DFT results

| Compound | Case | Theory | Remark | Energy of the oxygen vacancy filling reaction with half a molecule of F₂ (defect charge 0 unfilled and +1 filled, Fermi level at the conduction band minimum, negative if favoured) [eV] | Energy of the oxygen vacancy filling reaction with half a molecule of F₂ (defect charge +2 unfilled and +1 filled, Fermi level at the conduction band minimum, negative if favoured) [eV] |
|---|---|---|---|---|---|
| amorphous InGaZnO₄ with one O atom replaced by F | at an O site originally bonded to Ga at 1.85 Å, Ga at 1.86 Å, Zn at 2.11 Å | DD-PBE0 | a learned potential made the glass; not checked against measurements; one site in one model | -4.14 | -5.07 |